Computed values

Q: What does a collision-limit estimate on PBE0-D3(BJ) give for the gas-phase reaction Be(OtBu)2 → Be(OtBu) + OtBu (remark: not checked against measurements)?
A: The log10 of an upper bound on the high-pressure rate constant in s⁻¹ (200 °C) is -35.7, the log10 of an upper bound on the high-pressure rate constant in s⁻¹ (300 °C) is -26.1 and the log10 of an upper bound on the high-pressure rate constant in s⁻¹ (400 °C) is -19.4.

Q: What does a collision-limit estimate on CCSD(T)//PBE0-D3(BJ) give for the gas-phase reaction ZrEt → Zr + Et (remark: not checked against measurements; a ground state's spin is unsure; spin-orbit coupling is treated only roughly)?
A: The log10 of an upper bound on the high-pressure rate constant in s⁻¹ (200 °C) is -8.7, the log10 of an upper bound on the high-pressure rate constant in s⁻¹ (300 °C) is -4.3 and the log10 of an upper bound on the high-pressure rate constant in s⁻¹ (400 °C) is -1.2.

Task: estimate the a collision-limit estimate on r²SCAN-D4//PBE0-D3(BJ) result for the gas-phase reaction GeH2(NH2Me) → GeH2 + MeNH2 (remark: not checked against measurements).
Answer: log10 of an upper bound on the high-pressure rate constant in s⁻¹ (200 °C) 3.9, log10 of an upper bound on the high-pressure rate constant in s⁻¹ (300 °C) 6.2 and log10 of an upper bound on the high-pressure rate constant in s⁻¹ (400 °C) 7.8

Q: What does a collision-limit estimate on ωB97M-V//PBE0-D3(BJ) give for the gas-phase reaction SiCl3(NCO) → SiCl3 + NCO (remark: not checked against measurements)?
A: The log10 of an upper bound on the high-pressure rate constant in s⁻¹ (200 °C) is -36.4, the log10 of an upper bound on the high-pressure rate constant in s⁻¹ (300 °C) is -26.9 and the log10 of an upper bound on the high-pressure rate constant in s⁻¹ (400 °C) is -20.1.

Q: What does a collision-limit estimate on PBE0-D3(BJ) give for the gas-phase reaction ZnH(OMe) → ZnH + OMe (remark: not checked against measurements)?
A: The log10 of an upper bound on the high-pressure rate constant in s⁻¹ (200 °C) is -20.0, the log10 of an upper bound on the high-pressure rate constant in s⁻¹ (300 °C) is -13.5 and the log10 of an upper bound on the high-pressure rate constant in s⁻¹ (400 °C) is -8.9.

Q: What does a collision-limit estimate on ωB97M-V//PBE0-D3(BJ) give for the gas-phase reaction Rh(acac)(C2H4)2 → Rh(acac)(C2H4) + C2H4 (acac: acetylacetonato) (remark: not checked against measurements)?
A: The log10 of an upper bound on the high-pressure rate constant in s⁻¹ (200 °C) is 1.4, the log10 of an upper bound on the high-pressure rate constant in s⁻¹ (300 °C) is 4.5 and the log10 of an upper bound on the high-pressure rate constant in s⁻¹ (400 °C) is 6.6.

Q: What does a collision-limit estimate on ωB97M-V//PBE0-D3(BJ) give for the gas-phase reaction MoF(OH)4 → Mo(OH)4 + F (remark: not checked against measurements)?
A: The log10 of an upper bound on the high-pressure rate constant in s⁻¹ (200 °C) is -30.8, the log10 of an upper bound on the high-pressure rate constant in s⁻¹ (300 °C) is -22.3 and the log10 of an upper bound on the high-pressure rate constant in s⁻¹ (400 °C) is -16.4.

Q: What does a collision-limit estimate on r²SCAN-D4//PBE0-D3(BJ) give for the gas-phase reaction WCl5 → WCl4 + Cl (remark: not checked against measurements; spin-orbit coupling is treated only roughly)?
A: The log10 of an upper bound on the high-pressure rate constant in s⁻¹ (200 °C) is -14.1, the log10 of an upper bound on the high-pressure rate constant in s⁻¹ (300 °C) is -8.8 and the log10 of an upper bound on the high-pressure rate constant in s⁻¹ (400 °C) is -5.0.

Q: What does a collision-limit estimate on ωB97M-V//PBE0-D3(BJ) give for the gas-phase reaction AlBr3(thf) → AlBr3 + THF (thf: tetrahydrofuran) (remark: not checked against measurements)?
A: The log10 of an upper bound on the high-pressure rate constant in s⁻¹ (200 °C) is 1.9, the log10 of an upper bound on the high-pressure rate constant in s⁻¹ (300 °C) is 4.8 and the log10 of an upper bound on the high-pressure rate constant in s⁻¹ (400 °C) is 6.9.

Task: estimate the a collision-limit estimate on ωB97M-V//PBE0-D3(BJ) result for the gas-phase reaction ZrCl3(NHMe) → ZrCl3 + NHMe (remark: not checked against measurements).
Answer: log10 of an upper bound on the high-pressure rate constant in s⁻¹ (200 °C) -24.4, log10 of an upper bound on the high-pressure rate constant in s⁻¹ (300 °C) -16.9 and log10 of an upper bound on the high-pressure rate constant in s⁻¹ (400 °C) -11.7

Q: What does a collision-limit estimate on CCSD(T)//PBE0-D3(BJ) give for the gas-phase reaction SnCp2 → SnCp + Cp (remark: not checked against measurements)?
A: The log10 of an upper bound on the high-pressure rate constant in s⁻¹ (200 °C) is -10.1, the log10 of an upper bound on the high-pressure rate constant in s⁻¹ (300 °C) is -4.8 and the log10 of an upper bound on the high-pressure rate constant in s⁻¹ (400 °C) is -1.0.

Task: estimate the a collision-limit estimate on ωB97M-V//PBE0-D3(BJ) result for the gas-phase reaction InHI2 → InHI + I (remark: not checked against measurements).
Answer: log10 of an upper bound on the high-pressure rate constant in s⁻¹ (200 °C) -12.5, log10 of an upper bound on the high-pressure rate constant in s⁻¹ (300 °C) -7.4 and log10 of an upper bound on the high-pressure rate constant in s⁻¹ (400 °C) -3.8

Q: What does a collision-limit estimate on ωB97M(2)//PBE0-D3(BJ) give for the gas-phase reaction Ti(C5Me5)(NEt2)3 → Ti(C5Me5)(NEt2)2 + NEt2 (remark: not checked against measurements)?
A: The log10 of an upper bound on the high-pressure rate constant in s⁻¹ (200 °C) is -6.5, the log10 of an upper bound on the high-pressure rate constant in s⁻¹ (300 °C) is -1.6 and the log10 of an upper bound on the high-pressure rate constant in s⁻¹ (400 °C) is 1.9.

Task: estimate the a collision-limit estimate on r²SCAN-D4//PBE0-D3(BJ) result for the gas-phase reaction InMe2(vinyl) → InMe2 + vinyl (remark: not checked against measurements).
Answer: log10 of an upper bound on the high-pressure rate constant in s⁻¹ (200 °C) -11.0, log10 of an upper bound on the high-pressure rate constant in s⁻¹ (300 °C) -5.8 and log10 of an upper bound on the high-pressure rate constant in s⁻¹ (400 °C) -2.1

Task: estimate the a collision-limit estimate on ωB97M-V//PBE0-D3(BJ) result for the gas-phase reaction Zn(acac)2(PMe3) → Zn(acac)2 + PMe3 (acac: acetylacetonato) (remark: not checked against measurements; at the collision or kT/h limit).
Answer: log10 of an upper bound on the high-pressure rate constant in s⁻¹ (300 °C) 13.1

Q: What does a collision-limit estimate on PBE0-D3(BJ) give for the gas-phase reaction [ZnCl(OH)]2 → 2 ZnCl(OH) (remark: not checked against measurements)?
A: The log10 of an upper bound on the high-pressure rate constant in s⁻¹ (200 °C) is 0.0, the log10 of an upper bound on the high-pressure rate constant in s⁻¹ (300 °C) is 3.2 and the log10 of an upper bound on the high-pressure rate constant in s⁻¹ (400 °C) is 5.5.

Task: estimate the a collision-limit estimate on ωB97M(2)//PBE0-D3(BJ) result for the gas-phase reaction HfCl4(OH2) → HfCl4 + H2O (remark: not checked against measurements).
Answer: log10 of an upper bound on the high-pressure rate constant in s⁻¹ (200 °C) 9.4, log10 of an upper bound on the high-pressure rate constant in s⁻¹ (300 °C) 10.5 and log10 of an upper bound on the high-pressure rate constant in s⁻¹ (400 °C) 11.3

Task: estimate the a collision-limit estimate on ωB97M(2)//PBE0-D3(BJ) result for the gas-phase reaction Ti(NMe2)3(OH) → Ti(NMe2)3 + OH (remark: not checked against measurements).
Answer: log10 of an upper bound on the high-pressure rate constant in s⁻¹ (200 °C) -37.1, log10 of an upper bound on the high-pressure rate constant in s⁻¹ (300 °C) -27.7 and log10 of an upper bound on the high-pressure rate constant in s⁻¹ (400 °C) -21.0

Task: estimate the a collision-limit estimate on ωB97M-V//PBE0-D3(BJ) result for the gas-phase reaction [VH4]2 → 2 VH4 (remark: not checked against measurements; unsure, as CCSD(T) disagrees; a species has a lower, rearranged form).
Answer: log10 of an upper bound on the high-pressure rate constant in s⁻¹ (200 °C) -8.0, log10 of an upper bound on the high-pressure rate constant in s⁻¹ (300 °C) -3.5 and log10 of an upper bound on the high-pressure rate constant in s⁻¹ (400 °C) -0.4

Q: What does a collision-limit estimate on CCSD(T)//PBE0-D3(BJ) give for the gas-phase reaction InMe2(iPr-amd) → InMe2 + iPr-amd (iPr-amd: N,N'-diisopropylacetamidinato) (remark: not checked against measurements)?
A: The log10 of an upper bound on the high-pressure rate constant in s⁻¹ (200 °C) is -20.5, the log10 of an upper bound on the high-pressure rate constant in s⁻¹ (300 °C) is -13.3 and the log10 of an upper bound on the high-pressure rate constant in s⁻¹ (400 °C) is -8.3.

Task: estimate the a collision-limit estimate on ωB97M(2)//PBE0-D3(BJ) result for the gas-phase reaction Ga(dmae)3 → Ga(dmae)2 + dmae (dmae: 2-dimethylaminoethoxo) (remark: not checked against measurements).
Answer: log10 of an upper bound on the high-pressure rate constant in s⁻¹ (200 °C) -24.1, log10 of an upper bound on the high-pressure rate constant in s⁻¹ (300 °C) -16.2 and log10 of an upper bound on the high-pressure rate constant in s⁻¹ (400 °C) -10.6

Task: estimate the a collision-limit estimate on PBE0-D3(BJ) result for the gas-phase reaction SiH3(OSiH3) → SiH3 + OSiH3 (remark: not checked against measurements).
Answer: log10 of an upper bound on the high-pressure rate constant in s⁻¹ (200 °C) -37.6, log10 of an upper bound on the high-pressure rate constant in s⁻¹ (300 °C) -27.8 and log10 of an upper bound on the high-pressure rate constant in s⁻¹ (400 °C) -20.9

Task: estimate the a collision-limit estimate on CCSD(T)//PBE0-D3(BJ) result for the gas-phase reaction Hf(CH2Ph)(NMe2)3 → Hf(NMe2)3 + CH2Ph (remark: not checked against measurements).
Answer: log10 of an upper bound on the high-pressure rate constant in s⁻¹ (200 °C) -13.4, log10 of an upper bound on the high-pressure rate constant in s⁻¹ (300 °C) -7.5 and log10 of an upper bound on the high-pressure rate constant in s⁻¹ (400 °C) -3.4

Task: estimate the a collision-limit estimate on PBE0-D3(BJ) result for the gas-phase reaction ZnHEt → ZnH + Et (remark: not checked against measurements).
Answer: log10 of an upper bound on the high-pressure rate constant in s⁻¹ (200 °C) -11.1, log10 of an upper bound on the high-pressure rate constant in s⁻¹ (300 °C) -6.0 and log10 of an upper bound on the high-pressure rate constant in s⁻¹ (400 °C) -2.5

Task: estimate the a collision-limit estimate on CCSD(T)//PBE0-D3(BJ) result for the gas-phase reaction GeCl2(OiPr)2 → GeCl(OiPr)2 + Cl (remark: not checked against measurements).
Answer: log10 of an upper bound on the high-pressure rate constant in s⁻¹ (200 °C) -26.0, log10 of an upper bound on the high-pressure rate constant in s⁻¹ (300 °C) -18.4 and log10 of an upper bound on the high-pressure rate constant in s⁻¹ (400 °C) -13.1

Q: What does a collision-limit estimate on ωB97M(2)//PBE0-D3(BJ) give for the gas-phase reaction ZrCl3(Me-amd) → ZrCl3 + Me-amd (Me-amd: N,N'-dimethylacetamidinato) (remark: not checked against measurements)?
A: The log10 of an upper bound on the high-pressure rate constant in s⁻¹ (200 °C) is -32.7, the log10 of an upper bound on the high-pressure rate constant in s⁻¹ (300 °C) is -23.7 and the log10 of an upper bound on the high-pressure rate constant in s⁻¹ (400 °C) is -17.4.

Q: What does a collision-limit estimate on r²SCAN-D4//PBE0-D3(BJ) give for the gas-phase reaction Mo(OEt)6 → Mo(OEt)5 + OEt (remark: not checked against measurements)?
A: The log10 of an upper bound on the high-pressure rate constant in s⁻¹ (200 °C) is -5.7, the log10 of an upper bound on the high-pressure rate constant in s⁻¹ (300 °C) is -1.0 and the log10 of an upper bound on the high-pressure rate constant in s⁻¹ (400 °C) is 2.3.

Q: What does a collision-limit estimate on r²SCAN-D4//PBE0-D3(BJ) give for the gas-phase reaction CdBr → Cd + Br (remark: not checked against measurements)?
A: The log10 of an upper bound on the high-pressure rate constant in s⁻¹ (200 °C) is -4.8, the log10 of an upper bound on the high-pressure rate constant in s⁻¹ (300 °C) is -1.6 and the log10 of an upper bound on the high-pressure rate constant in s⁻¹ (400 °C) is 0.7.

Task: estimate the a collision-limit estimate on r²SCAN-D4//PBE0-D3(BJ) result for the gas-phase reaction La(iBu)3 → La(iBu)2 + iBu (remark: not checked against measurements).
Answer: log10 of an upper bound on the high-pressure rate constant in s⁻¹ (200 °C) -7.4, log10 of an upper bound on the high-pressure rate constant in s⁻¹ (300 °C) -2.4 and log10 of an upper bound on the high-pressure rate constant in s⁻¹ (400 °C) 1.1

Q: What does a collision-limit estimate on ωB97M-V//PBE0-D3(BJ) give for the gas-phase reaction [La(NEtMe)3]2 → 2 La(NEtMe)3 (remark: not checked against measurements)?
A: The log10 of an upper bound on the high-pressure rate constant in s⁻¹ (200 °C) is -3.1, the log10 of an upper bound on the high-pressure rate constant in s⁻¹ (300 °C) is 1.0 and the log10 of an upper bound on the high-pressure rate constant in s⁻¹ (400 °C) is 3.9.

Q: What does a collision-limit estimate on ωB97M-V//PBE0-D3(BJ) give for the gas-phase reaction MoCl4(OH) → MoCl3(OH) + Cl (remark: not checked against measurements)?
A: The log10 of an upper bound on the high-pressure rate constant in s⁻¹ (200 °C) is -4.9, the log10 of an upper bound on the high-pressure rate constant in s⁻¹ (300 °C) is -1.1 and the log10 of an upper bound on the high-pressure rate constant in s⁻¹ (400 °C) is 1.6.

Q: What does a collision-limit estimate on PBE0-D3(BJ) give for the gas-phase reaction InMe2(SiCl3) → InMe2 + SiCl3 (remark: not checked against measurements)?
A: The log10 of an upper bound on the high-pressure rate constant in s⁻¹ (200 °C) is -10.8, the log10 of an upper bound on the high-pressure rate constant in s⁻¹ (300 °C) is -5.7 and the log10 of an upper bound on the high-pressure rate constant in s⁻¹ (400 °C) is -2.1.